PET-OMat-S (machine-learned potential) run on Pb3SSe2 (space group C2/m) finished: formation energy from the elements = -0.56 eV atom⁻¹
DFT (LDA) run on Na2PbI4 (space group Cmmm, orthorhombic) (remark: doubtful: it includes the strain energy of another functional's geometry) finished: formation energy from the elements = -1.26 eV atom⁻¹
DFT (LDA) run on V6RhGa (space group Pm-3, cubic) finished: formation energy from the elements = -0.29 eV atom⁻¹
DFT (r2SCAN) run on Ge2SnTe3S (space group Cm, monoclinic) finished: formation energy from the elements = -0.10 eV atom⁻¹
DFT (PBEsol) run on NbNiGe (space group P63mc, hexagonal) finished: formation energy from the elements = -0.48 eV atom⁻¹
TPSS run on Nb2Mo3Si (space group Cmmm) (remark: doubtful: it includes the strain energy of another functional's geometry) finished: formation energy from the elements = -0.17 eV atom⁻¹
DFT (r2SCAN) run on MgCd2Zn2Se5 (space group I-4m2, tetragonal) finished: formation energy from the elements = -0.92 eV atom⁻¹
BLYP run on SrYAuSTe2 (space group Cmcm, orthorhombic) (remark: doubtful: it includes the strain energy of another functional's geometry) finished: formation energy from the elements = -1.31 eV atom⁻¹